| crystal | space group | system | functional | result |
|---|---|---|---|---|
| alpha-silicon nitride | - | point defect Gd_Si, 6c site, 4-fold coordinated by nitrogen, average site–N distance 1.74 Å | HSE06 hybrid DFT | distance from the Gd atom to its nearest neighbour, N (charge -5) 2.15 Å; displacement of the Gd atom from the lattice site (charge -5) 0.93 Å |
| YAl3N4 | Cm | point defect Gd_Al, ordered-alloy cell, site 2a, N coordination number 4, mean interatomic distance to these N atoms 1.96 Å | r2SCAN meta-GGA | distance from the Gd atom to its nearest neighbour, N (charge 0) 2.24 Å; displacement of the Gd atom from the lattice site (charge 0) 0.08 Å |
| Al7BN8 | Cm | Gd on Al's site, an ordered alloy, on the 4b site with 4 N neighbours at a mean 1.90 Å | r2SCAN meta-GGA | distance from the Gd atom to its nearest neighbour, N (charge -2) 2.20 Å; displacement of the Gd atom from the lattice site (charge -2) 0.10 Å |
| Si2CN4 (silicon carbodiimide nitride) | Aea2 | point defect Gd_C | DD-RSH-CAM | distance from the Gd atom to its nearest neighbour, N (charge -1) 2.01 Å; displacement of the Gd atom from the lattice site (charge -1) 1.78 Å |